[r²SCAN + Landauer transport] Zn at the Σ7 (321)[-111] symmetric tilt grain boundary in fcc Rh, substituting for Rh, 1.23 solute atoms per nm² (remark: this method missed its lab check on pure metals' clean boundaries; may not be converged): impurity-induced excess boundary resistance (resistance × area) = -0.010 fΩ m², AR = 0.494 fΩ m², mean electron reflectivity = 53.3 %, Landauer G/A = 1.079 ×10¹⁵ S/m²
[r²SCAN + Landauer transport] Ag at the Σ11(332)[1-10] STGB in bcc Mo, substituting for Mo, 1.07 solute atoms per nm² (remark: this method missed its lab check on pure metals' clean boundaries; may not be converged): impurity-induced excess boundary resistance (resistance × area) = -0.055 fΩ m², AR = 0.860 fΩ m², mean electron reflectivity = 50.9 %, Landauer G/A = 0.5917 ×10¹⁵ S/m²
[PBEsol + Landauer transport] O at the Σ = 5 (310)[001] symmetric tilt grain boundary in bcc W, interstitial, 6.3 solute atoms per nm² (remark: the same calculation in r2SCAN missed its lab check on pure metals' clean boundaries; the solute changed the boundary's structure; may not be converged): impurity-induced excess boundary resistance (resistance × area) = 0.76 fΩ m², AR = 1.79 fΩ m², mean electron reflectivity = 63.0 %, Landauer G/A = 0.3520 ×10¹⁵ S/m²
[LAK + Landauer transport] titanium substituting for Sc at the Σ3 (112)[1-10] symmetric tilt grain boundary in L1₂ Al3Sc, 1.22 solute atoms per nm² (remark: the same calculation in r2SCAN missed its lab check on pure metals' clean boundaries; may not be converged): impurity-induced excess boundary resistance (resistance × area) = 0.040 fΩ m², AR = 1.81 fΩ m², mean electron reflectivity = 50.5 %, Landauer G/A = 0.2782 ×10¹⁵ S/m²